Calculated properties

## gaseous SnMe2(tBu)⁻, singlet, anion of: (tert-butyl)dimethyltin
ωB97X-D3(BJ) results
shortest Sn-C distance (center to ligand): 2.232 Å
longest Sn-C distance (center to ligand): 2.268 Å
smallest C-Sn-C angle: 94 degrees
largest C-Sn-C angle: 96 degrees

## gaseous SnMe3Et⁺, doublet, cation of: ethyltrimethyltin
ωB97X-D3(BJ) results
shortest Sn-C distance (center to ligand): 2.106 Å
longest Sn-C distance (center to ligand): 2.491 Å
smallest C-Sn-C angle: 97 degrees
largest C-Sn-C angle: 119 degrees

## gaseous SnMeEt⁺, doublet, cation of: ethyl(methyl)tin
ωB97X-D3(BJ) results
shortest Sn-C distance (center to ligand): 2.131 Å
longest Sn-C distance (center to ligand): 2.168 Å
C-Sn-C angle: 116 degrees

## gaseous SnMe3(OPh)⁻, doublet, anion of: trimethyl(phenoxo)tin
ωB97X-D3(BJ) results
shortest Sn-C distance (center to ligand): 2.165 Å
longest Sn-C distance (center to ligand): 2.256 Å
Sn-O distance: 2.295 Å
smallest C-Sn-C angle: 98 degrees
largest C-Sn-C angle: 104 degrees
smallest C-Sn-O angle: 86 degrees

## gaseous SnMe3(NHtBu)⁻, doublet, anion of: (tert-butylamido)trimethyltin
ωB97X-D3(BJ) results
remark: the ion is at best metastable
shortest Sn-C distance (center to ligand): 2.184 Å
longest Sn-C distance (center to ligand): 2.293 Å
Sn-N distance: 2.249 Å
smallest C-Sn-C angle: 94 degrees
largest C-Sn-C angle: 102 degrees
smallest C-Sn-N angle: 89 degrees

## gaseous SnMe3(CH2tBu), name: trimethyl(neopentyl)tin
ωB97X-D3(BJ) results
shortest Sn-C distance (center to ligand): 2.137 Å
longest Sn-C distance (center to ligand): 2.146 Å
smallest C-Sn-C angle: 107 degrees
largest C-Sn-C angle: 115 degrees

## gaseous SnMe3(CH2SiMe3)⁺, doublet, cation of: trimethyl(trimethylsilylmethyl)tin
ωB97X-D3(BJ) results
shortest Sn-C distance (center to ligand): 2.108 Å
longest Sn-C distance (center to ligand): 2.342 Å
smallest C-Sn-C angle: 89 degrees
largest C-Sn-C angle: 118 degrees